DFT results

Task: estimate the r2SCAN+rVV10 result for one Hf atom on a free-standing octahedral (1T) TiS2 monolayer missing one S atom from the upper face and a nearest S atom from the lower face (at its landing site) (remark: this method missed its lab check).
Answer: normal distance to the central plane of the 2D layer 2.10 Å

Q: What does RPBE-D3(0) on r2SCAN+rVV10 geometries give for atomic bromine (one atom) on free-standing single-layer graphene with one V_C defect (remark: r2SCAN+rVV10 missed the one such barrier measured; partly strain, at r2SCAN+rVV10's lattice constant)?
A: The penetration TS energy referenced to an adatom on the defect-free sheet is 4.23 eV.

Q: What does PBEsol on r2SCAN+rVV10 geometries give for a free-standing (110) film of 6 cation layers cut from rutile (P42/mnm) GeO2 (2×1 cell, bare, doped with 2 N for O and 1 O vacancy per 36 Å² cell, dopants in the middle layers) (remark: not checked against measurements)?
A: The nitrogen doping energy ΔE for film + NH3 → doped film + H2O is 2.237 eV per N and the magnitude of the doping-induced change in the vacuum-level step is 0.02 eV.

Task: estimate the harmonic transition-state theory on optB88-vdW//rev-vdW-DF2 result for the reaction NiH(tmeda)Cl* → Ni(tmeda)Cl* + H* on Al-terminated Ni2Al3(10-11) (tmeda: tetramethylethylenediamine) (remark: the same calculation in rev-vdW-DF2 missed its lab check on barriers).
Answer: log10 k_fwd (s⁻¹) at 200 °C 8.6, log10 k_fwd (s⁻¹) at 300 °C 9.5, log10 k_fwd (s⁻¹) at 400 °C 10.1 and common logarithm of the rate constant of the back reaction in s⁻¹ per site, at 300 °C and unit coverages 8.2

Q: What does DFT-r2SCAN give for an O atom (bonded to 3 Ga; 2.87 Å from the defect) at an O vacancy holding one H (charge -1; as H on metal; the missing O was bonded to 1 In and 2 Ga; nearest metals Ga at 1.9 Å, In at 2.0 Å, Ga at 2.5 Å, Zn at 2.7 Å and In at 3.1 Å) in a-InGaZnO (In:Ga:Zn = 1:2:1) (remark: not checked against measurements; a learned potential made the glass; metals trap two of the electrons, and in HSE06 such forms are almost never as stable as charge +1; includes a lasting rearrangement of the glass; without the cell's charged background, about 0.2 eV higher per unit of positive charge; with the core hole its sign may differ)?
A: The O 1s binding energy shift without final-state effects, relative to the O average in the defect-free film is -0.01 eV and the ΔEB(O 1s, initial state) with respect to the same site in the defect-free cell is -0.11 eV.

Q: What does HSE06 on r2SCAN geometries give for an O atom (bonded to 3 Ga; 2.84 Å from the defect) at an O vacancy holding one H (charge +1; as H on metal; the missing O was bonded to 3 Ga; nearest metals Ga at 1.9 Å, Ga at 2.2 Å, Ga at 2.2 Å, Ga at 3.2 Å and Ga at 3.4 Å) in amorphous Ga2O3 (remark: such values missed their lab check; a learned potential made the glass; the sign means little, as η is near 1)?
A: The ¹⁷O C_Q is 4.87 MHz.

Task: estimate the DFT-r2SCAN result for Ga migration by the vacancy mechanism in ZrSi2 in Cmcm (on Si's site, paired with a vacancy of Si, axes c < a < b) (remark: this method missed its lab check).
Answer: activation energy of diffusion at a fixed vacancy concentration 1.42 eV

Q: What does r2SCAN+rVV10 give for the band of the bend of CH bonded to two C and Hf (the 5th highest in wavenumber of 6 such; 6 modes per cell) at the reacting site after the step Si-H* + Hf(MeCp)2Me(OMe) → Si-Hf(MeCp)2(OMe)* + CH4 on H-passivated Si(100)-2×1 surface made up of H–Si–Si–H dimers (computational cell 1.2 nm² in area) (remark: the product may have lower forms)?
A: The min. harmonic freq. in the band is 812 cm^-1, the position of the band's highest-lying mode in the harmonic approximation is 908 cm^-1, the harmonic vibrational frequency for an electric field normal to the surface is 862 cm^-1 and the harmonic frequency ω as probed by a surface-parallel IR field is 832 cm^-1.